Simulation summary

We ran r2SCAN on EuPdCuP2 (I-4m2) and found that its net moment is 1.36 μB per atom.